Simulation summary

HSE06 run on H-decorated O vacancy near the interface of amorphous Al2O3 on amorphous SiO2, distance from interface 1 into the amorphous Al2O3: 2.6 Å (remark: one site in one model; shallow levels aren't counted; the passivant doesn't stay bonded at the defect; includes a wider rearrangement of the stack; its depth differs with its charge) finished: lowest-formation-energy charge state with the Fermi level at the valence band edge of amorphous Al2O3 = 3 e, q at EF = E_CBM of amorphous Al2O3 = -1 e